First-principles data

1. AgInTeSe [P1]: hybrid DFT (HSE06) (remark: doubtful: it includes the strain energy of another functional's geometry) energy of mixing from AgInSe2 and AgInTe2 in the R-3m structure 11.21 meV/atom